Computed values

We ran AM05 on Ag<sub>6</sub>NiRh<sub>2</sub>Au<sub>3</sub> (space group Cmmm) (remark: doubtful: it includes the strain energy of another functional's geometry) and found that its energy of mixing from Ag2NiAu and Ag2RhAu in the P4/mmm structure is 7.366 meV/atom.